First-principles data

Q: What does GGA-PBEsol give for the band of the C-H stretch of CH bonded to two C and Ru (4 modes per cell) at the reacting site before the step O-Ru(EtCp)* + N2H4 → O-Ru(NHNH2)* + EtCpH (earlier: Ru(EtCp)(dmpd) binds at O-H and loses dmpd as Hdmpd; dmpd = 2,4-dimethylpentadienyl) on α-cristobalite SiO2(101) with 4.9 single silanols per nm² (1.6 nm² cell) (remark: such values missed their lab check in r2SCAN+rVV10; another conformer than in r2SCAN+rVV10)?
A: The harmonic wavenumber (intensity-weighted mean) is 3131 cm-1.

Task: estimate the rev-vdW-DF2 result for the band of the N-H stretch of weakly hydrogen-bonded NH2 bonded to Hf and Si (the lower in wavenumber of 2 such; one mode per cell) at the reacting site after the step N-H* + HfBr4 → N-HfBr3* + HBr on (0001)-oriented β-Si3N4 with 6.0 NH2 and 6.0 NH surface species per nm² (slab model with a cell area of 1.5 nm²) (remark: such values missed their lab check in r2SCAN+rVV10; the product may have lower forms).
Answer: harmonic wavenumber 3200 cm-1